Calculated properties

Si-terminated tetragonal MoSi2(112) with Rh substituted for one first-layer Si atom, Rh relaxes off the site by BEEF-vdW on rescaled rev-vdW-DF2 geometries (remark: the same calculation in rev-vdW-DF2 missed its lab check on pure metals) => substitution energy of Rh for Si relative to bulk Rh and bulk Si 0.57 eV, E_seg (vs. equivalent site 4.4 Å deep, negative when this site is preferred) -1.80 eV
(101)-oriented α-cristobalite SiO2 with a single-silanol surface concentration of 4.9 × 10¹⁴ cm⁻², surface O atom (bonded to Si, and to Hf of the adsorbate; 0.4 Å below the adsorbate-free surface's top heavy atom) beside the adsorbed product of the step Hf-O-H* + HfCl4 → Hf-O-HfCl3* + HCl (earlier: HfCl4 binds at O-H and loses Cl as HCl, then H2O replaces the grafted group's Cl with OH, releasing HCl (three times)), coverage 0.61 per nm² by PBEsol ΔSCF on r2SCAN+rVV10 geometries (remark: its lab check passed, but had no case like this; the product may have lower forms) => O 1s XPS binding energy referred to the vacuum level of the surface before adsorption and calibrated to a single measured peak 537.37 eV, EB(O 1s) − EB(substrate O 1s) -0.57 eV
one N atom replacing one O atom in a-InGaZnO4 at a reduced density of 5.24 g/cm³, at an O site originally bonded to Ga at 1.86 Å, Ga at 1.88 Å, Zn at 2.04 Å, Fermi level at the conduction band minimum, against ½N2 and ½O2 by DFT-r2SCAN (remark: a learned potential made the glass; not checked against measurements, and a related check on crystals missed; a single hole may be bound too weakly; one site in one model) => formation energy at charge 0 4.24 eV
monoclinic HfO2 in #14, As incorporated on the Hf sublattice, net spin 1 μB at charge -2 and 0 μB at charge -3 by DFT-HSE06 (remark: one charge is never the lowest (negative U); the same atoms are lower as another defect; the host also self-traps holes; such values missed their lab check) => free-to-bound emission linewidth at 0 K (hole capture in charge state -3) 0.50 eV
Ru(0001) with one fcc-bound H atom per top-layer Ru atom, O atom (in HO2; bonded to H and O, and to Ru of the surface) of reacted O2 (turned into HO2 (with H from the slab, on Ru)), coverage 0.99 per nm² by RPBE ΔSCF on r2SCAN+rVV10 geometries (remark: not checked against measurements; other products may be lower) => O 1s binding energy shift relative to O bonded to 2 H in gas-phase H2O, with the work function of the adsorbate-free surface added -2.89 eV
H-covered Si(001)-2×1, reaction SnCl2(g) + H* → SnHCl2* (insertion in a surface bond) at a surface Si atom, 2.36 nm² cell by transition-state theory on r2SCAN+rVV10 (remark: not checked against measurements) => log10 of the barrier-crossing rate in s⁻¹ per vacant site from the gas phase at 400 °C and 1 Torr -5.3, log10 of the barrier-crossing rate in s⁻¹ per vacant site from the gas phase at 600 °C and 1 Torr -3.7, log10 of the barrier-crossing rate in s⁻¹ per vacant site from the gas phase at 800 °C and 1 Torr -2.6, log10 of the barrier-crossing rate in s⁻¹ per vacant site from the gas phase at 1000 °C and 1 Torr -1.8, log10(k/s⁻¹) from the adsorbed state at 400 °C 1.9, log10(k/s⁻¹) from the adsorbed state at 600 °C 4.5
Cl in place of one Mo atom 4.6 Å below the Mo(100) surface by rev-vdW-DF2 => vertical offset of Cl above the highest atoms of the clean substrate -4.14 angstrom, displacement Δr of Cl from its nominal lattice site 0.45 angstrom, distance from the chlorine atom to its nearest molybdenum neighbor 2.45 angstrom, Bader charge on Cl -0.74 e, maximum host-atom displacement 0.16 angstrom